## V3Ru (Fm-3m, #225), neutral Ru-site vacancy (v_Ru), 32 atoms per supercell
optB88-vdW results
electronic DOS in a window of about ±0.4 eV centered on the Fermi energy: 0.930 states/eV per atom

## SrFeRuO6 (P312, #149)
r2SCAN0 results
magnetic moment: 0.67 μB per atom

## BaVS3 (barium vanadium trisulfide) (C2221, #20), (110) surface plane, 17.2 Å slab
r²SCAN results
magnetic moment: 0.20 μB per atom

## GaAl3P2As2 (P3m1, #156), (11-20) surface plane, 5.9 Å slab
r2SCAN+rVV10 results
specific surface energy: 0.99 J/m^2

## Mo2ReSnS8 (Cm, #8), Sb incorporated on the Mo sublattice (SbMo), sublattice concentration 1/4
mBEEF results
electronic DOS in a window of about ±0.4 eV centered on the Fermi energy: 0.210 states/eV per atom

## Zr2Ni2In (Cmmm), (110) surface, 7.5 Å film
HSE06 results
calculated band-gap energy: 0.00 eV

## Be3CuSe2Te2 (C2, #5)
MGGAC results
electronic DOS in a window of about ±0.4 eV centered on the Fermi energy: 0.481 states/eV per atom

## CuInS2 (copper indium disulfide) (R3m, #160)
r2SCAN+SOC results
calculated E_gap (HOMO-LUMO): 0.000 eV

## B2 RuAl (Pm-3m), Sc substituting for Ru, 1 in 16
rVV10 results
remark: doubtful: it includes the strain energy of another functional's geometry
energy of substitution: 0.31 eV

## Al2VO5 (Cmcm, #63), (001) surface plane, 9.6 Å slab
r²SCAN results
maximum local spin moment: 0.784 μ_B

## La3B4 (Immm, #71)
GGA-PBEsol results
bulk modulus B: 59 GPa

## FeCo7 (P-6m2, #187), (11-20) surface plane, 4.9 Å slab
GGA-PBEsol results
specific surface energy: 2.90 J/m^2

## CsFeI4 (P21/c), Te substituting for I (site 4 of 4), 1 in 16
HSE06 results
remark: not the ground state
calculated width of the largest electronic gap close to E_F: 0.920 eV
calculated E_gap (HOMO-LUMO): 0.920 eV
net spin magnetic moment per cell: 19 μ_B
maximum local spin moment: 3.846 μ_B

## Ta3Nb8 (C2/m)
SCAN+rVV10 results
electronic DOS in a window of about ±0.4 eV centered on the Fermi energy: 1.367 states/eV per atom

## NiSnO3 (nickel(II) stannate) (R3c, #161), Cu incorporated on the Ni sublattice (CuNi), sublattice concentration 1/8
r²SCAN results
net spin magnetic moment per cell: 1 μ_B
maximum local spin moment: 1.624 μ_B

## Pt4Pd3 (Immm, #71), (010) surface plane, 3.9 Å slab
HSE06 results
vacuum work function: 5.42 eV